Relaxed structures from a DFT study of HCO adsorbed on Rh(211) precovered with 1.7 (EtCp) per nm²

They can include metastable forms and reference structures, such as a clean host or a free molecule. Learned potentials proposed many of the starting structures, and made any amorphous part.

A slab (C22H28ORh120), relaxed in rev-vdW-DF2 with the first 60 atoms held:
171
Lattice="13.4753 0 0 -2.6951 13.2031 0 0 0 25" pbc="T T F"
Rh 6.738 0 6
Rh -0.27 1.32 6
Rh 6.199 2.641 6
Rh -0.808 3.961 6
Rh 5.66 5.281 6
Rh -1.347 6.601 6
Rh 5.121 7.922 6
Rh -1.887 9.242 6
Rh 4.582 10.562 6
Rh -2.426 11.883 6
Rh 2.156 0.44 6.778
Rh 8.624 1.76 6.778
Rh 1.617 3.081 6.778
Rh 8.085 4.401 6.778
Rh 1.078 5.721 6.778
Rh 7.546 7.042 6.778
Rh 0.539 8.362 6.778
Rh 7.007 9.682 6.778
Rh 0 11.002 6.778
Rh 6.468 12.323 6.778
Rh 11.05 0.88 7.556
Rh 4.043 2.2 7.556
Rh 10.511 3.521 7.556
Rh 3.504 4.841 7.556
Rh 9.972 6.161 7.556
Rh 2.965 7.482 7.556
Rh 9.433 8.802 7.556
Rh 2.426 10.122 7.556
Rh 8.894 11.443 7.556
Rh 1.887 12.763 7.556
Rh 0 0 8.334
Rh 6.468 1.32 8.334
Rh -0.539 2.641 8.334
Rh 5.929 3.961 8.334
Rh -1.078 5.281 8.334
Rh 5.39 6.601 8.334
Rh -1.617 7.922 8.334
Rh 4.851 9.242 8.334
Rh -2.156 10.562 8.334
Rh 4.312 11.883 8.334
Rh 8.894 0.44 9.112
Rh 1.887 1.76 9.112
Rh 8.355 3.081 9.112
Rh 1.347 4.401 9.112
Rh 7.816 5.721 9.112
Rh 0.808 7.042 9.112
Rh 7.277 8.362 9.112
Rh 0.27 9.682 9.112
Rh 6.738 11.002 9.112
Rh -0.269 12.323 9.112
Rh 4.312 0.88 9.89
Rh 10.78 2.2 9.89
Rh 3.773 3.521 9.89
Rh 10.241 4.841 9.89
Rh 3.234 6.161 9.89
Rh 9.702 7.482 9.89
Rh 2.695 8.802 9.89
Rh 9.163 10.122 9.89
Rh 2.156 11.443 9.89
Rh 8.624 12.763 9.89
Rh 13.186 1.316 10.661
Rh 6.178 2.649 10.681
Rh 12.65 3.957 10.655
Rh 5.637 5.284 10.651
Rh 12.107 6.602 10.66
Rh 5.1 7.926 10.662
Rh 11.573 9.244 10.655
Rh 4.57 10.558 10.658
Rh 11.042 11.879 10.658
Rh 4.028 13.196 10.666
Rh 2.132 0.428 11.403
Rh 8.6 1.754 11.421
Rh 1.6 3.079 11.386
Rh 8.063 4.383 11.413
Rh 1.057 5.728 11.398
Rh 7.498 7.035 11.412
Rh 0.513 8.368 11.416
Rh 6.99 9.699 11.421
Rh -0.015 10.986 11.416
Rh 6.453 12.309 11.423
Rh 11.048 0.885 12.21
Rh 4.039 2.174 12.184
Rh 10.516 3.511 12.181
Rh 3.496 4.846 12.167
Rh 9.979 6.153 12.184
Rh 2.959 7.5 12.205
Rh 9.431 8.814 12.195
Rh 2.428 10.119 12.19
Rh 8.892 11.444 12.181
Rh 1.895 12.735 12.202
Rh 6.47 1.308 13.031
Rh -0.537 2.638 13.03
Rh -1.075 5.274 13.021
Rh 11.843 7.937 13.016
Rh 4.853 9.238 13.019
Rh -2.16 10.576 13.034
Rh 4.309 11.864 13.031
Rh 10.766 13.198 13.017
Rh 5.956 3.95 13.061
Rh 5.396 6.584 13.171
Rh 8.871 0.427 13.669
Rh 1.878 1.784 13.694
Rh 1.3 4.386 13.699
Rh 7.844 5.748 13.675
Rh 0.747 7.018 13.68
Rh 7.273 8.347 13.678
Rh -0.306 12.353 13.681
Rh 8.328 3.073 13.823
Rh 0.205 9.67 13.819
Rh 6.69 10.983 13.891
Rh 4.255 0.88 14.415
Rh 3.668 3.486 14.441
Rh 10.204 4.84 14.447
Rh 3.166 6.118 14.419
Rh 9.683 7.484 14.402
Rh 8.632 12.747 14.438
Rh 10.723 2.188 14.472
Rh 2.612 8.771 14.474
Rh 9.129 10.085 14.485
Rh 2.075 11.432 14.479
C 5.074 5.802 15.053
O 5.381 4.503 15.194
H 5.419 6.418 15.91
C 8.447 3.208 15.985
C 0.309 9.705 15.967
C 6.648 10.249 15.972
C 6.631 11.681 16.015
H 5.768 9.612 16.084
H -2.086 12.139 16.086
H 5.732 12.285 16.143
H -0.734 9.501 16.24
H 5.846 0.387 16.264
C 9.491 2.203 16.266
H 7.399 3.034 16.258
C 9.082 4.518 16.264
H 10.904 7.152 16.321
C 1.368 8.71 16.254
C 8.017 9.809 16.312
C 0.919 11.023 16.264
C 7.983 12.165 16.353
H 8.497 5.396 16.544
H 1.146 7.678 16.533
H 0.319 11.888 16.547
H 9.241 1.19 16.575
C 10.726 2.876 16.552
C 10.476 4.327 16.573
C 2.581 9.405 16.573
C 2.304 10.851 16.611
C 8.827 10.976 16.554
H 8.221 8.827 16.746
H 12.409 5.19 16.835
H 11.596 2.433 17.043
H 8.125 13.048 16.985
H 3.438 8.966 17.089
C -2.465 12.172 17.122
H 10.496 13.138 17.246
C 5.589 0.064 17.294
C 11.408 5.265 17.297
C 10.972 6.726 17.349
H 10.613 10.041 17.262
H 4.199 11.535 17.302
C 10.075 10.995 17.394
H 4.538 0.334 17.483
C 3.135 11.77 17.468
H 9.992 6.846 17.836
H -1.612 12.158 17.816
H 11.703 7.336 17.901
H 6.209 0.649 17.991
H 11.525 4.888 18.333
H 9.758 11.023 18.457
H 2.937 11.495 18.523

A slab (C22H28ORh120), relaxed in rev-vdW-DF2 with the first 60 atoms held:
171
Lattice="13.4753 0 0 -2.6951 13.2031 0 0 0 25" pbc="T T F"
Rh 6.738 0 6
Rh -0.27 1.32 6
Rh 6.199 2.641 6
Rh -0.808 3.961 6
Rh 5.66 5.281 6
Rh -1.347 6.601 6
Rh 5.121 7.922 6
Rh -1.887 9.242 6
Rh 4.582 10.562 6
Rh -2.426 11.883 6
Rh 2.156 0.44 6.778
Rh 8.624 1.76 6.778
Rh 1.617 3.081 6.778
Rh 8.085 4.401 6.778
Rh 1.078 5.721 6.778
Rh 7.546 7.042 6.778
Rh 0.539 8.362 6.778
Rh 7.007 9.682 6.778
Rh 0 11.002 6.778
Rh 6.468 12.323 6.778
Rh 11.05 0.88 7.556
Rh 4.043 2.2 7.556
Rh 10.511 3.521 7.556
Rh 3.504 4.841 7.556
Rh 9.972 6.161 7.556
Rh 2.965 7.482 7.556
Rh 9.433 8.802 7.556
Rh 2.426 10.122 7.556
Rh 8.894 11.443 7.556
Rh 1.887 12.763 7.556
Rh 0 0 8.334
Rh 6.468 1.32 8.334
Rh -0.539 2.641 8.334
Rh 5.929 3.961 8.334
Rh -1.078 5.281 8.334
Rh 5.39 6.601 8.334
Rh -1.617 7.922 8.334
Rh 4.851 9.242 8.334
Rh -2.156 10.562 8.334
Rh 4.312 11.883 8.334
Rh 8.894 0.44 9.112
Rh 1.887 1.76 9.112
Rh 8.355 3.081 9.112
Rh 1.347 4.401 9.112
Rh 7.816 5.721 9.112
Rh 0.808 7.042 9.112
Rh 7.277 8.362 9.112
Rh 0.27 9.682 9.112
Rh 6.738 11.002 9.112
Rh -0.269 12.323 9.112
Rh 4.312 0.88 9.89
Rh 10.78 2.2 9.89
Rh 3.773 3.521 9.89
Rh 10.241 4.841 9.89
Rh 3.234 6.161 9.89
Rh 9.702 7.482 9.89
Rh 2.695 8.802 9.89
Rh 9.163 10.122 9.89
Rh 2.156 11.443 9.89
Rh 8.624 12.763 9.89
Rh 13.191 1.317 10.658
Rh 6.181 2.637 10.66
Rh 12.651 3.955 10.656
Rh 5.641 5.282 10.66
Rh 12.105 6.606 10.662
Rh 5.107 7.92 10.661
Rh 11.576 9.241 10.662
Rh 4.573 10.556 10.658
Rh 11.033 11.878 10.668
Rh 4.024 13.2 10.66
Rh 2.132 0.437 11.425
Rh 8.609 1.756 11.392
Rh 1.597 3.062 11.415
Rh 8.065 4.406 11.398
Rh 1.049 5.717 11.399
Rh 7.524 7.045 11.418
Rh 0.522 8.381 11.42
Rh 6.995 9.67 11.417
Rh -0.014 10.993 11.425
Rh 6.446 12.312 11.401
Rh 11.05 0.871 12.181
Rh 4.042 2.196 12.186
Rh 10.508 3.528 12.179
Rh 3.508 4.833 12.19
Rh 9.972 6.16 12.239
Rh 2.962 7.496 12.197
Rh 9.434 8.797 12.194
Rh 2.43 10.13 12.185
Rh 8.899 11.431 12.206
Rh 1.883 12.772 12.212
Rh 13.466 0.004 13.034
Rh 6.472 1.327 13.043
Rh 12.917 2.638 13.032
Rh 5.929 3.956 13.029
Rh 12.384 5.283 13.014
Rh 5.391 6.605 13.035
Rh 11.855 7.929 13.022
Rh 4.846 9.252 13.034
Rh 11.312 10.552 13.028
Rh 4.305 11.888 13.023
Rh 8.867 0.443 13.698
Rh 8.327 3.069 13.694
Rh 1.312 4.42 13.675
Rh 7.793 5.691 13.68
Rh 0.785 7.008 13.668
Rh 6.708 11.037 13.683
Rh -0.299 12.318 13.67
Rh 1.812 1.769 13.837
Rh 7.213 8.357 13.816
Rh 0.22 9.663 13.886
Rh 3.701 3.527 14.447
Rh 3.191 6.155 14.399
Rh 2.16 11.431 14.439
Rh 8.572 12.792 14.421
Rh 4.235 0.879 14.467
Rh 10.72 2.21 14.514
Rh 10.206 4.83 14.456
Rh 9.63 7.469 14.475
Rh 2.651 8.758 14.482
Rh 9.082 10.123 14.482
C 1.967 1.897 15.995
C 7.322 8.376 15.966
C 0.177 8.923 15.97
C 0.153 10.355 16.011
H -0.697 8.278 16.077
H 4.903 10.85 16.084
H -0.749 10.955 16.134
H 6.282 8.159 16.237
C 3.011 0.887 16.263
H 0.926 1.717 16.29
C 10.745 2.982 16.258
C 2.609 3.204 16.276
H 4.43 5.831 16.322
C 8.394 7.396 16.257
C 1.549 8.491 16.311
C 7.914 9.702 16.262
H 10.048 12.315 16.292
C 1.503 10.846 16.35
C 4.25 1.555 16.546
O 10.502 4.199 16.474
H 8.193 6.359 16.536
H 7.301 10.56 16.538
C 4.005 3.006 16.572
H 2.03 4.083 16.564
C 9.596 8.107 16.579
C 9.299 9.549 16.617
C 2.352 9.662 16.552
H 0.064 13.077 16.571
H 1.755 7.511 16.748
H 5.943 3.866 16.808
H 5.12 1.108 17.033
H 1.639 11.731 16.981
H 10.996 2.353 17.145
H 10.46 7.674 17.088
C 4.527 10.874 17.122
C 4.949 3.942 17.285
C 4.515 5.402 17.348
H 4.148 8.739 17.251
H 11.18 10.286 17.297
H 4.006 11.835 17.254
C 9.817 11.973 17.324
C 3.602 9.687 17.39
C 10.111 10.482 17.476
H 8.761 12.204 17.533
H 5.382 10.861 17.814
H 3.544 5.522 17.851
H 5.256 6.01 17.888
H 10.432 12.569 18.016
H 5.081 3.561 18.317
H 3.286 9.707 18.453
H 9.934 10.188 18.53

A slab (C22H28ORh120), relaxed in rev-vdW-DF2 with the first 60 atoms held:
171
Lattice="13.4753 0 0 -2.6951 13.2031 0 0 0 25" pbc="T T F"
Rh 6.738 0 6
Rh -0.27 1.32 6
Rh 6.199 2.641 6
Rh -0.808 3.961 6
Rh 5.66 5.281 6
Rh -1.347 6.601 6
Rh 5.121 7.922 6
Rh -1.887 9.242 6
Rh 4.582 10.562 6
Rh -2.426 11.883 6
Rh 2.156 0.44 6.778
Rh 8.624 1.76 6.778
Rh 1.617 3.081 6.778
Rh 8.085 4.401 6.778
Rh 1.078 5.721 6.778
Rh 7.546 7.042 6.778
Rh 0.539 8.362 6.778
Rh 7.007 9.682 6.778
Rh 0 11.002 6.778
Rh 6.468 12.323 6.778
Rh 11.05 0.88 7.556
Rh 4.043 2.2 7.556
Rh 10.511 3.521 7.556
Rh 3.504 4.841 7.556
Rh 9.972 6.161 7.556
Rh 2.965 7.482 7.556
Rh 9.433 8.802 7.556
Rh 2.426 10.122 7.556
Rh 8.894 11.443 7.556
Rh 1.887 12.763 7.556
Rh 0 0 8.334
Rh 6.468 1.32 8.334
Rh -0.539 2.641 8.334
Rh 5.929 3.961 8.334
Rh -1.078 5.281 8.334
Rh 5.39 6.601 8.334
Rh -1.617 7.922 8.334
Rh 4.851 9.242 8.334
Rh -2.156 10.562 8.334
Rh 4.312 11.883 8.334
Rh 8.894 0.44 9.112
Rh 1.887 1.76 9.112
Rh 8.355 3.081 9.112
Rh 1.347 4.401 9.112
Rh 7.816 5.721 9.112
Rh 0.808 7.042 9.112
Rh 7.277 8.362 9.112
Rh 0.27 9.682 9.112
Rh 6.738 11.002 9.112
Rh -0.269 12.323 9.112
Rh 4.312 0.88 9.89
Rh 10.78 2.2 9.89
Rh 3.773 3.521 9.89
Rh 10.241 4.841 9.89
Rh 3.234 6.161 9.89
Rh 9.702 7.482 9.89
Rh 2.695 8.802 9.89
Rh 9.163 10.122 9.89
Rh 2.156 11.443 9.89
Rh 8.624 12.763 9.89
Rh 13.189 1.311 10.65
Rh 6.18 2.636 10.654
Rh 12.647 3.956 10.661
Rh 5.64 5.282 10.661
Rh 12.105 6.608 10.658
Rh 5.108 7.921 10.657
Rh 11.578 9.24 10.66
Rh 4.574 10.557 10.659
Rh 11.036 11.88 10.669
Rh 4.023 13.198 10.66
Rh 2.13 0.438 11.425
Rh 8.606 1.757 11.386
Rh 1.585 3.058 11.42
Rh 8.064 4.406 11.39
Rh 1.037 5.719 11.399
Rh 7.519 7.046 11.419
Rh 0.524 8.379 11.418
Rh 6.994 9.667 11.415
Rh -0.017 10.99 11.423
Rh 6.447 12.31 11.399
Rh 11.051 0.874 12.18
Rh 4.045 2.192 12.184
Rh 10.488 3.526 12.176
Rh 3.495 4.827 12.196
Rh 9.969 6.178 12.203
Rh 2.962 7.496 12.192
Rh 9.435 8.804 12.191
Rh 2.424 10.125 12.18
Rh 8.905 11.421 12.203
Rh 1.884 12.766 12.204
Rh 0.001 0.018 13.03
Rh 6.472 1.318 13.034
Rh 5.935 3.958 13.019
Rh 5.383 6.614 13.018
Rh -1.614 7.918 13.017
Rh 4.85 9.252 13.035
Rh 11.316 10.554 13.031
Rh 4.299 11.881 13.016
Rh 12.928 2.645 13.147
Rh 12.379 5.28 13.135
Rh 8.874 0.455 13.688
Rh 8.295 3.058 13.688
Rh 1.393 4.437 13.71
Rh 7.799 5.677 13.675
Rh 0.808 7.039 13.671
Rh 6.706 11.033 13.68
Rh -0.293 12.314 13.669
Rh 7.216 8.357 13.816
Rh 1.866 1.75 13.852
Rh 0.219 9.668 13.89
Rh 3.229 6.175 14.406
Rh 2.165 11.427 14.437
Rh 8.562 12.779 14.409
Rh 4.27 0.864 14.463
Rh 10.683 2.132 14.475
Rh 3.751 3.523 14.454
Rh 10.125 4.828 14.468
Rh 9.627 7.454 14.473
Rh 2.661 8.768 14.483
Rh 9.089 10.12 14.475
C -0.774 3.978 14.683
H 0.146 4.21 15.327
O 11.653 3.744 15.498
C 2.049 1.897 16.023
C 7.322 8.409 15.967
C 0.177 8.923 15.968
C 0.165 10.355 16.014
H -0.702 8.286 16.077
H 4.94 10.764 16.079
H -0.732 10.961 16.147
H 6.278 8.217 16.239
H 10.323 12.22 16.228
C 3.076 0.867 16.276
H 1.01 1.731 16.332
C 2.722 3.19 16.306
H 4.583 5.775 16.302
C 8.369 7.402 16.25
C 1.545 8.479 16.307
C 7.949 9.719 16.269
C 1.52 10.834 16.351
C 4.333 1.508 16.544
H 8.134 6.371 16.522
C 4.118 2.962 16.575
H 2.174 4.078 16.627
C 9.591 8.079 16.572
C 9.333 9.528 16.612
C 2.359 9.641 16.552
H 7.361 10.591 16.558
H 0.112 13.06 16.579
H 1.746 7.494 16.737
H 6.075 3.786 16.761
H 5.201 1.041 17.015
H 1.665 11.714 16.987
H 10.442 7.626 17.086
C 4.555 10.817 17.112
H 4.051 11.79 17.217
C 5.095 3.882 17.261
C 4.69 5.352 17.327
H 4.131 8.693 17.275
H 11.238 10.145 17.335
C 10.016 11.933 17.253
C 3.605 9.655 17.395
H 8.971 12.254 17.398
C 10.182 10.431 17.468
H 5.456 5.948 17.846
H 5.404 10.804 17.812
H 3.735 5.492 17.857
H 10.635 12.504 17.963
H 5.245 3.502 18.292
H 3.285 9.7 18.456
H 9.945 10.19 18.524

A slab (C22H28ORh120), relaxed in rev-vdW-DF2 with the first 60 atoms held:
171
Lattice="13.4753 0 0 -2.6951 13.2031 0 0 0 25" pbc="T T F"
Rh 6.738 0 6
Rh -0.27 1.32 6
Rh 6.199 2.641 6
Rh -0.808 3.961 6
Rh 5.66 5.281 6
Rh -1.347 6.601 6
Rh 5.121 7.922 6
Rh -1.887 9.242 6
Rh 4.582 10.562 6
Rh -2.426 11.883 6
Rh 2.156 0.44 6.778
Rh 8.624 1.76 6.778
Rh 1.617 3.081 6.778
Rh 8.085 4.401 6.778
Rh 1.078 5.721 6.778
Rh 7.546 7.042 6.778
Rh 0.539 8.362 6.778
Rh 7.007 9.682 6.778
Rh 0 11.002 6.778
Rh 6.468 12.323 6.778
Rh 11.05 0.88 7.556
Rh 4.043 2.2 7.556
Rh 10.511 3.521 7.556
Rh 3.504 4.841 7.556
Rh 9.972 6.161 7.556
Rh 2.965 7.482 7.556
Rh 9.433 8.802 7.556
Rh 2.426 10.122 7.556
Rh 8.894 11.443 7.556
Rh 1.887 12.763 7.556
Rh 0 0 8.334
Rh 6.468 1.32 8.334
Rh -0.539 2.641 8.334
Rh 5.929 3.961 8.334
Rh -1.078 5.281 8.334
Rh 5.39 6.601 8.334
Rh -1.617 7.922 8.334
Rh 4.851 9.242 8.334
Rh -2.156 10.562 8.334
Rh 4.312 11.883 8.334
Rh 8.894 0.44 9.112
Rh 1.887 1.76 9.112
Rh 8.355 3.081 9.112
Rh 1.347 4.401 9.112
Rh 7.816 5.721 9.112
Rh 0.808 7.042 9.112
Rh 7.277 8.362 9.112
Rh 0.27 9.682 9.112
Rh 6.738 11.002 9.112
Rh -0.269 12.323 9.112
Rh 4.312 0.88 9.89
Rh 10.78 2.2 9.89
Rh 3.773 3.521 9.89
Rh 10.241 4.841 9.89
Rh 3.234 6.161 9.89
Rh 9.702 7.482 9.89
Rh 2.695 8.802 9.89
Rh 9.163 10.122 9.89
Rh 2.156 11.443 9.89
Rh 8.624 12.763 9.89
Rh 13.193 1.317 10.661
Rh 6.188 2.636 10.656
Rh 12.651 3.952 10.66
Rh 5.64 5.275 10.656
Rh 12.109 6.598 10.66
Rh 5.102 7.924 10.66
Rh 11.572 9.24 10.657
Rh 4.571 10.562 10.662
Rh 11.041 11.876 10.663
Rh 4.028 13.198 10.671
Rh 2.139 0.426 11.407
Rh 8.612 1.757 11.42
Rh 1.605 3.072 11.396
Rh 8.065 4.381 11.417
Rh 1.062 5.72 11.39
Rh 7.515 7.036 11.399
Rh 0.512 8.367 11.414
Rh 6.991 9.701 11.42
Rh -0.014 10.987 11.415
Rh 6.455 12.314 11.425
Rh 11.052 0.886 12.214
Rh 4.046 2.182 12.186
Rh 10.514 3.514 12.188
Rh 3.503 4.825 12.196
Rh 9.975 6.15 12.19
Rh 2.961 7.497 12.193
Rh 9.428 8.812 12.195
Rh 2.427 10.117 12.192
Rh 8.897 11.446 12.186
Rh 1.884 12.749 12.213
Rh -0.002 0.006 13.025
Rh 6.475 1.328 13.024
Rh -0.528 2.64 13.041
Rh 5.913 3.956 13.025
Rh -1.073 5.267 13.028
Rh 5.372 6.601 13.027
Rh 11.854 7.919 13.031
Rh 4.844 9.248 13.021
Rh 11.309 10.556 13.032
Rh 4.302 11.876 13.029
Rh 8.869 0.435 13.668
Rh 1.328 4.402 13.687
Rh 7.777 5.738 13.674
Rh 0.783 7.007 13.673
Rh 7.248 8.326 13.666
Rh -0.309 12.309 13.669
Rh 1.843 1.76 13.812
Rh 8.283 3.087 13.843
Rh 0.209 9.659 13.824
Rh 6.687 10.984 13.883
Rh 10.172 4.846 14.447
Rh 3.182 6.144 14.406
Rh 9.655 7.472 14.399
Rh 8.634 12.746 14.442
Rh 4.255 0.839 14.466
Rh 10.707 2.196 14.469
Rh 3.737 3.585 14.462
Rh 2.624 8.751 14.476
Rh 9.112 10.073 14.484
Rh 2.084 11.412 14.488
C 2.701 1.541 15.656
C 8.444 3.21 16.001
C 0.323 9.69 15.974
C 6.627 10.251 15.962
C 6.628 11.684 16.009
H 5.742 9.622 16.067
H -2.063 12.014 16.079
H 5.737 12.299 16.133
O 3.243 2.589 16.209
H 5.905 0.306 16.298
H 2.174 0.852 16.35
C 9.492 2.202 16.27
H 7.406 3.028 16.302
C 9.085 4.519 16.277
H 10.903 7.15 16.315
C 1.363 8.674 16.252
H -0.722 9.504 16.252
C 7.99 9.794 16.305
C 0.959 10.994 16.284
C 7.985 12.151 16.353
C 10.729 2.874 16.548
H 1.122 7.642 16.516
H 9.243 1.189 16.581
C 10.481 4.325 16.571
H 8.503 5.397 16.566
C 2.589 9.34 16.578
C 2.341 10.79 16.625
C 8.813 10.949 16.554
H 0.379 11.864 16.59
H 8.179 8.807 16.734
H -1.058 5.187 16.803
H 11.601 2.43 17.033
H 8.133 13.03 16.989
H 3.436 8.879 17.091
C -2.448 12.089 17.111
H 10.539 13.072 17.205
C 11.425 5.263 17.281
C 10.988 6.723 17.342
H 10.565 9.976 17.292
H 4.261 11.414 17.296
C 3.005 13.182 17.338
C 10.055 10.948 17.402
C 3.207 11.676 17.481
H 4.675 0.284 17.594
H 10.016 6.841 17.845
H -1.603 12.064 17.817
H 11.728 7.333 17.882
H 6.383 0.532 18.002
H 11.558 4.884 18.314
H 9.733 11.008 18.462
H 3.018 11.387 18.535
